At the r2SCAN+rVV10 level, one H2O molecule in vitreous SiO2 (at one cell's lowest site, centred 1.93 Å from the nearest atom of the undisturbed glass, closest contact H to O 1.65 Å, at rest) (remark: a learned potential made the glass) shows a highest harmonic frequency of the guest (host atoms fixed) of 3650 cm-1, a guest harm. vib. freq. (2nd highest, glass fixed) of 3340 cm-1, a 3rd highest harmonic frequency of the guest (host atoms fixed) of 1560 cm-1, a 4th highest guest harmonic frequency in the frozen-host approximation of 1000 cm-1, a 5th highest guest harmonic frequency in the frozen-host approximation of 680 cm-1 and a 6th highest guest harmonic frequency in the frozen-host approximation of 470 cm-1.
According to r2SCAN+rVV10, one NH3 molecule in amorphous Si4O5N2 (at one cell's lowest site, centred 2.4 Å from the nearest atom of the undisturbed glass, closest contact N to Si 2.04 Å, at rest) (remark: a learned potential made the glass) has a 7th highest guest harmonic frequency in the frozen-host approximation of 770 cm-1, a 8th highest guest harmonic frequency in the frozen-host approximation of 750 cm-1, a 9th highest guest harmonic frequency in the frozen-host approximation of 370 cm-1, a 10th highest guest harmonic frequency in the frozen-host approximation of 310 cm-1, a 11th highest guest harmonic frequency in the frozen-host approximation of 250 cm-1 and a 12th highest guest harmonic frequency in the frozen-host approximation of 210 cm-1.
At the r2SCAN+rVV10 level, one H2 molecule in borosilicate glass with four B to 15 Si (modelled as Si30B8O72) (at one cell's bottleneck, in a ring of 6 Si, 2 B and 8 O atoms, centred 2.05 Å from the nearest atom of the undisturbed glass, closest contact H to O 2.11 Å, at the transition state) (remark: the glass is a bond-switching model) shows a highest harmonic frequency of the guest (host atoms fixed) of 4470 cm-1, a guest harm. vib. freq. (2nd highest, glass fixed) of 770 cm-1, a 3rd highest harmonic frequency of the guest (host atoms fixed) of 400 cm-1, a 4th highest guest harmonic frequency in the frozen-host approximation of 330 cm-1 and a 5th highest guest harmonic frequency in the frozen-host approximation of 190 cm-1.
According to r2SCAN+rVV10, one CH4 molecule in organosilicate glass (SiCOH) with CH2 as a quarter of its bridges (modelled as Si32C16O48H32) (at one cell's bottleneck, in a ring of 10 Si, 3 C and 7 O atoms, centred 1.65 Å from the nearest atom of the undisturbed glass, closest contact H to H 1.86 Å, at the transition state) (remark: the glass is a bond-switching model) has a highest harmonic frequency of the guest (host atoms fixed) of 3410 cm-1, a guest harm. vib. freq. (2nd highest, glass fixed) of 3160 cm-1, a 3rd highest harmonic frequency of the guest (host atoms fixed) of 3130 cm-1, a 4th highest guest harmonic frequency in the frozen-host approximation of 3030 cm-1, a 5th highest guest harmonic frequency in the frozen-host approximation of 1590 cm-1 and a 6th highest guest harmonic frequency in the frozen-host approximation of 1550 cm-1.
At the r2SCAN+rVV10 level, one triplet O2 molecule in a-SiCN:H with 39 at.% H (modeled as Si36N22C28H54) (at one cell's lowest site, centred 2.19 Å from the nearest atom of the undisturbed glass, closest contact O to H 2.48 Å, at rest) (remark: the glass is a bond-switching model; the search can miss sites where the gas takes an electron or reacts) shows a highest harmonic frequency of the guest (host atoms fixed) of 1600 cm-1, a guest harm. vib. freq. (2nd highest, glass fixed) of 120 cm-1, a 3rd highest harmonic frequency of the guest (host atoms fixed) of 100 cm-1, a 4th highest guest harmonic frequency in the frozen-host approximation of 70 cm-1, a 5th highest guest harmonic frequency in the frozen-host approximation of 70 cm-1 and a 6th highest guest harmonic frequency in the frozen-host approximation of 50 cm-1.
According to r2SCAN+rVV10, one NH3 molecule in hydrogenated amorphous silicon carbonitride (SiCN:H) with 21% H (modelled as Si46N32C26H28) (at one cell's lowest site, centred 0.4 Å from the nearest atom of the undisturbed glass, closest contact N to Si 1.86 Å, at rest) (remark: the glass is a bond-switching model; bonds of the glass change; for the intact gas, which may also react with the glass; counted from a lower form of the glass) has a highest harmonic frequency of the guest (host atoms fixed) of 3460 cm-1, a guest harm. vib. freq. (2nd highest, glass fixed) of 3270 cm-1, a 3rd highest harmonic frequency of the guest (host atoms fixed) of 3130 cm-1, a 4th highest guest harmonic frequency in the frozen-host approximation of 1590 cm-1, a 5th highest guest harmonic frequency in the frozen-host approximation of 1560 cm-1 and a 6th highest guest harmonic frequency in the frozen-host approximation of 1250 cm-1.
At the r2SCAN+rVV10 level, one H2O molecule in amorphous SiO2 with one OH group to six Si (modelled as Si36O75H6) (at one cell's lowest site, centred 2.45 Å from the nearest atom of the undisturbed glass, closest contact O to H 1.73 Å, at rest) (remark: the glass is a bond-switching model) shows a 7th highest guest harmonic frequency in the frozen-host approximation of 190 cm-1, a 8th highest guest harmonic frequency in the frozen-host approximation of 150 cm-1 and a 9th highest guest harmonic frequency in the frozen-host approximation of 130 cm-1.
At the r2SCAN+rVV10 level, one Ar atom in vitreous Ta2O5 (at one cell's bottleneck, centred 1.24 Å from the nearest atom of the undisturbed glass, closest contact Ar to O 2.64 Å, at the transition state) (remark: a learned potential made the glass; bonds of the glass change; one of the path's saddles is unconfirmed, so the barrier may be too low) shows a highest harmonic frequency of the guest (host atoms fixed) of 260 cm-1 and a guest harm. vib. freq. (2nd highest, glass fixed) of 200 cm-1.
At the r2SCAN+rVV10 level, one H2O molecule in vitreous HfO2 (at one cell's lowest site, centred 2.08 Å from the nearest atom of the undisturbed glass, closest contact H to O 1.43 Å, at rest) (remark: a learned potential made the glass; bonds of the glass change; for the intact gas, which may also react with the glass) shows a 7th highest guest harmonic frequency in the frozen-host approximation of 450 cm-1, a 8th highest guest harmonic frequency in the frozen-host approximation of 370 cm-1 and a 9th highest guest harmonic frequency in the frozen-host approximation of 260 cm-1.
According to r2SCAN+rVV10, one Xe atom in Si44N62H26 model of a-SiN:H with 20% hydrogen content (at one cell's lowest site, centred 2.13 Å from the nearest atom of the undisturbed glass, closest contact Xe to H 2.40 Å, at rest) (remark: the glass is a bond-switching model) has a highest harmonic frequency of the guest (host atoms fixed) of 110 cm-1, a guest harm. vib. freq. (2nd highest, glass fixed) of 110 cm-1 and a 3rd highest harmonic frequency of the guest (host atoms fixed) of 70 cm-1.
At the r2SCAN+rVV10 level, one CO molecule in silicon (amorphous, hydrogenated, 10 at.% H, cell formula H12Si108) (at one cell's lowest site, centred 2.88 Å from the nearest atom of the undisturbed glass, closest contact C to Si 2.62 Å, at rest) (remark: a learned potential made the glass; for the intact gas, which may also react with the glass) shows a highest harmonic frequency of the guest (host atoms fixed) of 1980 cm-1, a guest harm. vib. freq. (2nd highest, glass fixed) of 270 cm-1, a 3rd highest harmonic frequency of the guest (host atoms fixed) of 190 cm-1, a 4th highest guest harmonic frequency in the frozen-host approximation of 170 cm-1, a 5th highest guest harmonic frequency in the frozen-host approximation of 120 cm-1 and a 6th highest guest harmonic frequency in the frozen-host approximation of 80 cm-1.
According to r2SCAN+rVV10, one triplet O2 molecule in amorphous silicon oxycarbide with 9% C and no H (modelled as Si42C10O64) (at one cell's lowest site, centred 3.1 Å from the nearest atom of the undisturbed glass, closest contact O to O 3.02 Å, at rest) (remark: the glass is a bond-switching model; the search can miss sites where the gas takes an electron or reacts) has a highest harmonic frequency of the guest (host atoms fixed) of 1640 cm-1, a guest harm. vib. freq. (2nd highest, glass fixed) of 110 cm-1, a 3rd highest harmonic frequency of the guest (host atoms fixed) of 80 cm-1, a 4th highest guest harmonic frequency in the frozen-host approximation of 70 cm-1, a 5th highest guest harmonic frequency in the frozen-host approximation of 60 cm-1 and a 6th highest guest harmonic frequency in the frozen-host approximation of 50 cm-1.
At the r2SCAN+rVV10 level, one NH3 molecule in porous organosilica glass (SiCOH) with Me/Si = 2/3 (simulation cell: Si27C18O45H54) (at one cell's bottleneck, centred 2.65 Å from the nearest atom of the undisturbed glass, closest contact N to H 2.60 Å, at the transition state) (remark: the glass is a bond-switching model) shows a 7th highest guest harmonic frequency in the frozen-host approximation of 200 cm-1, a 8th highest guest harmonic frequency in the frozen-host approximation of 120 cm-1, a 9th highest guest harmonic frequency in the frozen-host approximation of 100 cm-1 and a 10th highest guest harmonic frequency in the frozen-host approximation of 80 cm-1.
According to r2SCAN+rVV10, one H2O molecule in P-doped silica glass (PSG, atomic P/Si = 1/8, Si32P4O74 supercell) (at one cell's lowest site, centred 2.16 Å from the nearest atom of the undisturbed glass, closest contact H to O 1.70 Å, at rest) (remark: the glass is a bond-switching model) has a 7th highest guest harmonic frequency in the frozen-host approximation of 320 cm-1, a 8th highest guest harmonic frequency in the frozen-host approximation of 300 cm-1 and a 9th highest guest harmonic frequency in the frozen-host approximation of 260 cm-1.
At the r2SCAN+rVV10 level, one CH4 molecule in amorphous SiOCN with 11% H (modelled as Si40O40N18C10H14) (at one cell's bottleneck, in a ring of 9 Si, 6 N and 3 O atoms, centred 1.74 Å from the nearest atom of the undisturbed glass, closest contact H to H 1.84 Å, at the transition state) (remark: the glass is a bond-switching model) shows a 7th highest guest harmonic frequency in the frozen-host approximation of 1360 cm-1, a 8th highest guest harmonic frequency in the frozen-host approximation of 1330 cm-1, a 9th highest guest harmonic frequency in the frozen-host approximation of 1320 cm-1, a 10th highest guest harmonic frequency in the frozen-host approximation of 570 cm-1, a 11th highest guest harmonic frequency in the frozen-host approximation of 410 cm-1 and a 12th highest guest harmonic frequency in the frozen-host approximation of 380 cm-1.
At the r2SCAN+rVV10 level, one Xe atom in Si40C44H60 model of a-SiC:H at 42 at% H (at one cell's bottleneck, centred 1.59 Å from the nearest atom of the undisturbed glass, closest contact Xe to H 2.15 Å, at the transition state) (remark: the glass is a bond-switching model) shows a highest harmonic frequency of the guest (host atoms fixed) of 170 cm-1 and a guest harm. vib. freq. (2nd highest, glass fixed) of 100 cm-1.